When interstitial O in the Ir(111) subsurface (15.5 O/nm² adlayer (9 per cell), weakest-bound atom placed in its most stable position 2.15 to 4.3 Å beneath the surface, all others adsorbed) is calculated with rev-vdW-DF2 (remark: this method missed its lab check on pure metals; reference state: metastable, as a structure with a displaced host atom lies lower), the energy relative to the O adatom is 2.01 eV.
We ran RPBE on rescaled rev-vdW-DF2 geometries on O at a subsurface interstitial site of the Ni/Si-terminated NiSi(010) surface (b < a < c setting, least strongly bound O of an adlayer of 5.2 nm⁻² (3/cell), others kept on the surface, lowest-energy site at 2.15 to 4.3 Å depth) (remark: the same calculation in rev-vdW-DF2 missed its lab check on pure metals; metastable, as a structure with a displaced host atom lies lower) and found that its energy relative to the O adatom is 3.18 eV.